Computed values

We ran LDA on Cu2BaP4 in Fddd, No. 70 (remark: doubtful: it includes the strain energy of another functional's geometry) and found that its ΔHf is -0.23 eV per atom. We ran OFR2 on MoNb2Se2Te4 in P3m1, No. 156 (remark: doubtful: it includes the strain energy of another functional's geometry) and found that its ΔHf is -0.49 eV per atom. When Hf3S5Se in Cm, No. 8 is calculated with rev-vdW-DF2, the ΔHf is -1.66 eV per atom. We ran r²SCAN on Ni5Fe4 in Immm, No. 71 and found that its ΔHf is -0.02 eV per atom. We ran HSE on α-nickel molybdate and found that its ΔHf is -1.82 eV per atom. When it is measured, the formation enthalpy is -251.3 kcal/mol (298 K). We ran AM05 on GaRh2YSi in P4/nmm, No. 129 (remark: doubtful: it includes the strain energy of another functional's geometry) and found that its ΔHf is -1.00 eV per atom. We ran SevenNet-0 (machine-learned potential) on CeOs2Si2 in I4/mmm and found that its ΔHf is -0.74 eV per atom. When In4AuRh in P4/mmm, No. 123 is calculated with HSE (remark: doubtful: it includes the strain energy of another functional's geometry), the ΔHf is -0.38 eV per atom. We ran SevenNet-l3i5 (machine-learned potential) on Al6Cu4AuPd in I4/mmm, No. 139 and found that its ΔHf is -0.33 eV per atom. When In4Ag8YCe3 in Pm-3m, No. 221 is calculated with PET-OMat-S (machine-learned potential), the ΔHf is -0.31 eV per atom. When AgCsF3 in I4/mcm, No. 140 is calculated with WC (remark: doubtful: it includes the strain energy of another functional's geometry), the ΔHf is -1.89 eV per atom. When Cd4Mg2S5Te in Cm, No. 8 is calculated with r²SCAN, the ΔHf is -0.98 eV per atom. We ran LDA on NbTa3In4O16 in C2, No. 5 (remark: doubtful: it includes the strain energy of another functional's geometry) and found that its ΔHf is -2.70 eV per atom. We ran r²SCAN on RePt3Fe4 in Fmm2 (remark: not the ground state; doubtful: it includes the strain energy of another functional's geometry) and found that its ΔHf is -0.02 eV per atom. When NiCuAg6La4 in Fmm2, No. 42 is calculated with BLYP (remark: doubtful: it includes the strain energy of another functional's geometry), the ΔHf is -0.34 eV per atom. When AlGa3B4N8 in P3m1, No. 156 is calculated with HSE, the ΔHf is -0.60 eV per atom. When gadolinium niobate in P2/c, No. 13 is calculated with SevenNet-l3i5 (machine-learned potential), the ΔHf is -3.07 eV per atom. When Hg4Cd2SeS5 in P1, No. 1 is calculated with r²SCAN, the ΔHf is -0.39 eV per atom. When Cu2Co5 in R-3m, No. 166 is calculated with SevenNet-l3i5 (machine-learned potential), the ΔHf is 0.03 eV per atom. When Pt2La2Si3Ge in Amm2, No. 38 is calculated with GGA-PBEsol, the ΔHf is -1.09 eV per atom. We ran LDA on Lu4Te3S4 in C2/m, No. 12 (remark: doubtful: it includes the strain energy of another functional's geometry) and found that its ΔHf is -1.68 eV per atom. When InPdPtCa in F-43m, No. 216 is calculated with rev-vdW-DF2 (remark: doubtful: it includes the strain energy of another functional's geometry), the ΔHf is -0.65 eV per atom. When Y8C3N in R-3m is calculated with optB88-vdW, the ΔHf is -0.65 eV per atom. We ran PET-OMat-S (machine-learned potential) on Ni5Si in Cmmm, No. 65 and found that its ΔHf is -0.28 eV per atom.